Within r2SCAN, calcite CaCO3 (space group R-3c) is found to have a CBM effective mass of 1.81 m0.
YAgZnP2 (space group P3m1) was studied in PBE, where its CBM effective mass equals 0.37 m0.
Within r2SCAN+rVV10, ordered GeS0.25Te0.75 (space group Pm) (+4.5% biaxial strain in the (010) plane, other dimensions held) is found to have a CBM effective mass of 0.47 m0.
Within PBEsol, LuBiAl2O6 (space group R3) (+2.4% biaxial strain in the (0001) plane) is found to have a CBM effective mass of 0.43 m0.
Within mBJ, CsNaO8I2 (space group R-3m) is found to have a CBM effective mass of 1.02 m0.
Al7N2P3As2 (space group Cm) was studied in LDA (remark: doubtful), where its CBM effective mass equals 0.30 m0.
Within LDA, Na6Cr2O8BrCl (space group P4mm) (on the lattice of Ag6Cr2O8BrCl) (remark: doubtful) is found to have a CBM effective mass of 2.37 m0.
Cd3SiO5 (tricadmium silicate) (space group P4/nmm) (+1% biaxial strain in the (001) plane) was studied in PBE+D3, where its CBM effective mass equals 0.24 m0.
Within r2SCAN+rVV10, ordered Sb2S1.5Se1.5 (space group P2/m) is found to have a CBM effective mass of 0.19 m0.
Within PBE, PbSrNF (space group R3m) is found to have a CBM effective mass of 0.27 m0.
YSc2Ga2N5 (space group Imm2) (+1.6% uniaxial strain along [001]) was studied in PW91, where its CBM effective mass equals 0.32 m0.
Within PBEsol, ordered Ge0.25Si0.75O2 (space group C2) (at 9 GPa) is found to have a CBM effective mass of 0.51 m0.